DFT results

CaPtAu2Ga4 [#166] by r2SCAN meta-GGA → electrons per atom (filled shells, Pt 5d) 8.9, band centre from the Fermi level (filled shells, Pt 5d) -4.09 eV, electrons per atom (filled shells, Au 5d) 9.7, band centre from the Fermi level (filled shells, Au 5d) -4.95 eV, electrons per atom (filled shells, Ga 4s) 1.3, band centre from the Fermi level (filled shells, Ga 4s) -6.42 eV
Mg3Cd [#194] by r2SCAN meta-GGA → electrons per atom (filled shells, Cd 4d) 10, band centre from the Fermi level (filled shells, Cd 4d) -9.29 eV